Ti3Hf2C2N3 in R-3m, neutral H interstitial, 40-atom cell by r2SCAN => largest displacement of a host atom 0.157 Å